Simulation summary

With DFT (r2SCAN), we obtain for the (131) surface plane of Hf₂WC₃ in C2/m a work function Φ of 3.37 eV. Calculations on the (100) surface of Re25Ge4 in I-43m with DFT (r2SCAN) yield a work function Φ of 4.66 eV. With DFT (r2SCAN), we obtain for the (112̄2) surface plane of TaMo₃N₆ in P6₃/mcm a work function Φ of 5.02 eV. Calculations on the (132) surface of Ti9N7 in C2/m with DFT (r2SCAN) yield a work function Φ of 3.00 eV. Calculations on the (221) surface plane of ZrGaAl₂ in P4/mmm with DFT (r2SCAN) yield a work function Φ of 4.12 eV. Calculations on the (100) surface plane of Pd₃B in P2₁/c with DFT (r2SCAN) yield a work function Φ of 4.36 eV. With DFT (r2SCAN), we obtain for the (110) surface plane of TaIr₇ in Fm3̄m a work function Φ of 4.83 eV. With r²SCAN+rVV10, we obtain for the (110) surface plane of In₂SbTe in P4/mmm a work function Φ of 4.51 eV. Calculations on the (001) surface plane of K₂B₃C₂N in C2 with r²SCAN+rVV10 yield a work function Φ of 2.58 eV. Calculations on the (111) surface of Sc4Ir5Ga in P4/mmm with DFT (r2SCAN) yield a work function Φ of 4.13 eV. Calculations on the (331) surface plane of LiMgPt₂ in Fm3̄m with DFT (r2SCAN) yield a work function Φ of 4.07 eV. Calculations on the (101̄2) surface plane of Fe₂Co₃Si in P3̄m1 with DFT (r2SCAN) yield a work function Φ of 4.86 eV. Calculations on the (022̄1) surface plane of rhombohedral mercury with r²SCAN+rVV10 yield a work function Φ of 4.40 eV. Measurements on Hg (solid, R-3m) find a work function of 4.43 eV (polycrystal, 173 K). Calculations on the (131) surface of Nb6O in C2/m with DFT-PBEsol yield a work function Φ of 4.21 eV. With DFT (r2SCAN), we obtain for the (001) surface plane of Ti₅O₄ in I4/m a work function Φ of 2.54 eV. With DFT (r2SCAN), we obtain for the (011) surface plane of Tm₃Ru in Pnma a work function Φ of 2.81 eV. Calculations on the (210) surface plane of TcP in Pnma with DFT (r2SCAN) yield a work function Φ of 4.64 eV. Calculations on the (010) surface of Y3Ru2In in Cmcm with r²SCAN+rVV10 yield a work function Φ of 3.87 eV. Calculations on the (100) surface plane of cubic inverse perovskite Ca₃SiO with DFT-PBEsol yield a work function Φ of 1.90 eV. Calculations on the (022̄1) surface plane of CoNi₆N in R3̄ with DFT (r2SCAN) yield a work function Φ of 4.48 eV. Calculations on the (001) surface plane of BaZr₂Ru₃PtAl₂ in P4/nmm with DFT (r2SCAN) yield a work function Φ of 2.16 eV. Calculations on the (100) surface of Tl in Fm-3m with DFT (r2SCAN) yield a work function Φ of 3.52 eV. Experiment gives Tl (phase not stated) a work function of 3.84 eV (polycrystal, not well substantiated, contact potential difference). With DFT (r2SCAN), we obtain for the (111) surface plane of CrB-type manganese monoboride a work function Φ of 4.84 eV. With DFT (r2SCAN), we obtain for the (112) surface plane of ordered Hf₁.₅Zr₀.₅N in C2/m a work function Φ of 3.91 eV.